Calculated properties

compound & symmetry & system & theory & work function [eV] \\
\hline
Ag2NiF6 & P21/c & (10-2) surface & r2SCAN & 6.87 \\
CuPd6Mn2(201) slab & P4_2/mnm & - & r2SCAN+rVV10 & 4.69 \\
PdCrO2 & R-3m & (01-12) surface & r2SCAN & 4.70 \\
Ni3InN & Pm-3m & (310) surface, no spin & r2SCAN & 4.57 \\
SnAu4Ag5(122) slab & P-1 & - & r2SCAN & 4.70 \\
GaDy4S2(023) slab & Cmcm & - & r2SCAN & 3.04 \\
Hf5Al2N3(01-15) slab & R-3m & - & r2SCAN & 3.67 \\
Pb3CdY2(130) slab & Cmmm & - & r2SCAN & 3.86 \\
Y4As3(01-15) slab & R-3m & - & r2SCAN+rVV10 & 3.27 \\
α-zirconium monosilicide(001) slab & Pnma & - & r2SCAN & 3.54 \\
PdRh3La6(20-1) slab & P2_1/m & - & r2SCAN & 2.91 \\
GaTi2C MAX phase(10-10) slab & - & - & r2SCAN & 3.96 \\
Y2Se(131) slab & Cmcm & - & r2SCAN & 3.13 \\
In3Mg2Y(013) slab & Pmmm & - & PBEsol & 3.95 \\
half-Heusler NiTiSb(100) slab & - & - & r2SCAN & 4.02 \\
Ir3VHf2(02-21) slab & R-3m & - & r2SCAN & 4.37 \\
URuSi & Pnma & (101) surface & r2SCAN & 2.58 \\
Ga3Ni4Sc2(131) slab & Cmce & no spin & r2SCAN & 4.26 \\
InMgSc3(100) slab & Cmcm & - & r2SCAN & 3.64 \\
Fe3ZrGe2(10-1) slab & P2_1/m & - & r2SCAN & 3.81 \\
L10 FePd & P4/mmm & (201) surface & r2SCAN & 4.33 \\
La3As2Cl(001) slab & Immm & - & r2SCAN & 1.48 \\
Ga7Au4Y3(51-2) slab & C2/m & - & r2SCAN & 4.04 \\
Cu3SrSi2(20-21) slab & P6/mmm & - & r2SCAN & 3.06 \\